| formula | space group | system | measured | theory | remark | formation energy from the elements [eV per atom] |
|---|---|---|---|---|---|---|
| Ge4SSe3 | Pmc21 | sheet, 1 layer | - | rev-vdW-DF2 | - | -0.16 |
| GeS5Se3Sn3 | #1 | - | - | GGA-PBEsol | - | -0.34 |
| Ba2O6PbZn3 | #5 | - | - | MACE-MPA-0 (machine-learned potential) | - | -1.85 |
| BiIn4P3 | #107 | - | - | GGA-PBE | - | 0.14 |
| Hf2S3Se3Ti | #8 | - | - | rev-vdW-DF2 | - | -1.46 |
| wurtzite indium(III) phosphide | #186 | - | InP (F-43m): formation enthalpy = -88.7 kJ/mol, or -0.46 eV/atom (298 K) | revPBE | doubtful: it includes the strain energy of another functional's geometry | -0.26 |
| BiSbSeTe2 | #6 | two-dimensional crystal, 1 ML | - | LDA | doubtful: it includes the strain energy of another functional's geometry | -0.14 |
| Pb2SSe | #166 | - | - | r²SCAN | doubtful: it includes the strain energy of another functional's geometry | -0.69 |
| BiSbTe3 | #160 | - | - | PBE+D3(BJ) | - | -0.18 |
| CdFeBr4 | C2/m | sheet, 1 layer | - | rVV10 | - | -0.80 |
| CHf2N2Ti | #44 | - | - | SevenNet-l3i5 (machine-learned potential) | - | -1.53 |
| MgPb3Se3SnTe2 | #8 | - | - | SevenNet-0 (machine-learned potential) | - | -0.58 |
| NbSi8Ti4Zr3 | #25 | - | - | r²SCAN | doubtful: it includes the strain energy of another functional's geometry | -0.49 |
| Ba4HfO12TiZr2 | #139 | - | - | GGA-PBEsol | - | -3.40 |
| Cu5Pt | #164 | - | - | PET-OMat-S (machine-learned potential) | - | -0.04 |
| BiGe2SbSe3Te2 | #8 | - | - | SevenNet-0 (machine-learned potential) | - | -0.22 |
| SSe3Zr2 | #4 | - | - | PET-MAD-S 1.6 (machine-learned potential) | - | -1.54 |
| Mg6SSe2Te3 | #189 | - | - | PET-OMAD-S (machine-learned potential) | - | -1.03 |
| B8Nb3Zr | #191 | - | - | GGA-PBE | - | -0.80 |
| MoW | #123 | - | - | PET-OMAD-S (machine-learned potential) | - | 0.00 |
| CdIn2SeS3 | P1 | - | - | MACE-MPA-0+D3(BJ) (machine-learned potential) | - | -0.64 |
| Cd5S2Se2Te | Imm2 | - | - | GGA-PBEsol | - | -0.53 |
| Ge4Si | #12 | - | - | GGA-PBE | - | 0.02 |
| GeSi3Sn2 | #8 | - | - | GGA-PBEsol | doubtful: it includes the strain energy of another functional's geometry | 0.11 |
| indium sulphide | #167 | - | In2S3 (SOL-A): formation enthalpy = -85 kcal/mol, or -0.737 eV/atom (298 K) | PBE+D2 | doubtful: it includes the strain energy of another functional's geometry | -0.44 |
| GePt2Si | #51 | - | - | PET-OMAD-S (machine-learned potential) | - | -0.52 |
| HfO9Si3Sr | #188 | - | - | GGA-PBEsol | - | -3.14 |
| LAH | #215 | - | LiAlH4 (P21/c): formation enthalpy = -116.3 kJ/mol (298.15 K) | GGA-PBEsol | - | -0.09 |
| Al3N2P | #36 | - | - | PBE+D3(BJ) | doubtful: it includes the strain energy of another functional's geometry | -1.08 |
| AlGaIn2O6 | #146 | - | - | GGA-PBEsol | - | -2.06 |
| yttrium orthoaluminate | #167 | - | YAlO3 (perovskite, Pnma): formation enthalpy = -1813.4 kJ/mol (298 K) | GGA-PBEsol | - | -3.40 |
| Th2Al | I4/mcm | - | - | GGA-PBEsol | - | -0.22 |